## monoclinic ZrO₂, complex of a Ca substitutional on Zr and a Sc substitutional on Zr
HSE06 hybrid DFT results
remark: the host may rearrange around Ca_Zr–Sc_Zr(0); shallow levels aren't counted
highest stable charge: 0 e

## AlN, complex of a Ca substitutional on Al and a S substitutional on N
HSE06 hybrid DFT results
remark: shallow levels aren't counted
highest stable charge: 2 e
lowest stable charge: 0 e